We ran BEEF-vdW on a neutral Hf-on-Ni antisite (3-fold site) in HfTi2Ni2Si3 [Pm] (32-atom cell, from the pure elements) (remark: doubtful: it includes the strain energy of another functional's geometry) and found that its formation energy is 1.2 eV.
When neutral Vac$_\text{Ga}$ (4-fold site) in Ca$_{2}$Pd$_{4}$Ga$_{3}$Sb (calcium palladium gallium antimonide) [#115] (30-atom host supercell, chemical potentials taken from the elemental phases) is calculated with HSE06 (remark: doubtful: it includes the strain energy of another functional's geometry), the formation energy is 0.8 eV.
We ran HSE06 on neutral Ge$_\text{i}$ in ordered Sn$_{0.5}$Ge$_{0.5}$O$_{2}$ [#12] (36-atom host supercell, chemical potentials taken from the elemental phases) and found that its formation energy is -0.1 eV.
When neutral La$_\text{Al}$ in Ca$_{2}$LaAlN (calcium lanthanum aluminum nitride) [#123] (30-atom host supercell, chemical potentials taken from the elemental phases) is calculated with PBEsol, the formation energy is 2.0 eV.
When neutral H$_\text{i}$ in YSb$_{4}$Te$_{7}$ [#164] (36-atom host supercell, chemical potentials taken from the elemental phases) is calculated with optB88-vdW (remark: doubtful: it includes the strain energy of another functional's geometry), the formation energy is 0.2 eV.
When neutral Ga$_\text{Mn}$ in CuMn$_{4}$GaSe$_{8}$ (copper manganese gallium selenide) [#119] (28-atom host supercell, chemical potentials taken from the elemental phases) is calculated with r2SCAN, the formation energy is 0.7 eV.
When neutral Vac$_\text{Ir}$ (site 3 of 3) in Y$_{2}$Ir$_{4}$Ge$_{3}$Si [#115] (30-atom host supercell, chemical potentials taken from the elemental phases) is calculated with r2SCAN+SOC (remark: doubtful: it includes the strain energy of another functional's geometry), the formation energy is 1.7 eV.
We ran PET-OMAD-S (machine-learned potential) on a neutral N vacancy in Sc4Ga2CN [P-3m1] (32-atom cell, from the pure elements) and found that its formation energy is 4.8 eV.
When a neutral F vacancy (site 3 of 3) in TiGaF5 [C2/c] (28-atom cell, from the pure elements) is calculated with MS-PBEl (remark: doubtful: it includes the strain energy of another functional's geometry), the formation energy is 3.8 eV.
When neutral H$_\text{i}$ in CdSn$_{5}$Te$_{6}$ (cadmium tin telluride) [#12] (36-atom host supercell, chemical potentials taken from the elemental phases) is calculated with GAM (remark: doubtful: it includes the strain energy of another functional's geometry), the formation energy is 1.2 eV.
When a neutral Nb vacancy (next to 3 Al, 12 Fe and 1 Ta) in TaNb2Fe8Al [P3m1] (36-atom cell, from the pure elements) is calculated with r2SCAN, the formation energy is 3.8 eV.
When a neutral Se vacancy in Cs5AuO2Se [P4/mmm] (36-atom cell, from the pure elements) is calculated with r2SCAN, the formation energy is 4.2 eV.
When neutral Vac$_\text{Ru}$ (next to 4 Al, 2 Nb and 2 Ti) in Ti-Nb-Ru-Al compound Ti$_{2}$NbRu$_{6}$Al$_{3}$ [#12] (24-atom host supercell, chemical potentials taken from the elemental phases) is calculated with r2SCAN+rVV10 (remark: doubtful: it includes the strain energy of another functional's geometry), the formation energy is 2.7 eV.
When neutral Vac$_\text{O}$ (site 2 of 2) in Mg$_{2}$ScSbO$_{6}$ [#146] (40-atom host supercell, chemical potentials taken from the elemental phases) is calculated with LDA (remark: doubtful: it includes the strain energy of another functional's geometry), the formation energy is 4.8 eV.
We ran HSE06 on neutral I$_\text{Cl}$ in ordered InCl$_{0.25}$I$_{0.75}$ [#65] (32-atom host supercell, chemical potentials taken from the elemental phases) (remark: doubtful: it includes the strain energy of another functional's geometry) and found that its formation energy is 0.5 eV.
When neutral Zn$_\text{Sc}$ (4-fold site) in Sc$_{2}$ZnO$_{4}$ (scandium zinc oxide) [#160] (28-atom host supercell, chemical potentials taken from the elemental phases) is calculated with HSE06 (remark: doubtful: it includes the strain energy of another functional's geometry), the formation energy is 7.6 eV.
We ran PET-OMAD-S (machine-learned potential) on neutral Vac$_\text{Ti}$ in Ti$_{6}$N$_{2}$O [#162] (27-atom host supercell, chemical potentials taken from the elemental phases) and found that its formation energy is 3.1 eV.
When neutral Vac$_\text{Ru}$ in Ru-Rh compound RuRh$_{3}$ [#221] (in the rhodium-rich limit, using a cell of 32 atoms) is calculated with PET-OMat-S (machine-learned potential), the formation energy is 1.1 eV.
When neutral Zn$_\text{Mg}$ (site 1 of 2) in Mg$_{2}$Zn$_{4}$SeTe$_{5}$ [#156] (36-atom host supercell, chemical potentials taken from the elemental phases) is calculated with PBEsol, the formation energy is 0.8 eV.
When a neutral Cu vacancy (site 2 of 4) in Cu9Zn2Ge [P4/mmm] (48-atom cell, from the pure elements) is calculated with r2SCAN+D3(BJ)-ATM (remark: doubtful: the cell may not be fully relaxed), the formation energy is 1.0 eV.
We ran AM05 on neutral Vac$_\text{Cu}$ in Pt-Cu-Al compound Pt$_{2}$CuAl$_{2}$ [#127] (30-atom host supercell, chemical potentials taken from the elemental phases) (remark: doubtful: it includes the strain energy of another functional's geometry) and found that its formation energy is 0.5 eV.
When neutral Cd$_\text{Zn}$ (site 2 of 2) in MgCdZnSe$_{3}$ (magnesium cadmium zinc selenide) [#156] (48-atom host supercell, chemical potentials taken from the elemental phases) is calculated with PET-OMat-S+D3(BJ) (machine-learned potential), the formation energy is 0.1 eV.
We ran LDA on neutral Vac$_\text{Sc}$ in CaScS$_{2}$ (calcium scandium sulfide) [#166] (28-atom host supercell, chemical potentials taken from the elemental phases) (remark: doubtful: it includes the strain energy of another functional's geometry) and found that its formation energy is 2.4 eV.
When a neutral Ge vacancy (site 6 of 6) in Ge6STe5 [P1] (24-atom cell, from the pure elements) is calculated with WC (remark: doubtful: it includes the strain energy of another functional's geometry), the formation energy is 0.5 eV.